DFT results

trigonal BiInNbTe5 (space group P3, #143) by r²SCAN+rVV10 (remark: the magnetic order is undecided) => magnetic moment per atom 0.14 Bohr magnetons per atom